First-principles data

formula	space group	system	theory	remark	substitutional energy [eV]
WS2	P63/mmc	I substituting for S, 1 in 16	DFT (LDA)	doubtful: it includes the strain energy of another functional's geometry	2.25
WC-type niobium(III) nitride	P6̄m2	Zr substitutional on Nb, sublattice concentration 1/18	DFT-PBE	doubtful: it includes the strain energy of another functional's geometry	-0.30
hexagonal Zr₅CuPb₃	P6₃/mcm	Ni substitutional on Cu, sublattice concentration 1/4	SevenNet-0 (machine-learned potential)	-	-0.39
Li2TaNbO6	R3	Na substituting for Li (site 1 of 2), 1 in 8	DFT-PBEsol	doubtful: it includes the strain energy of another functional's geometry	0.73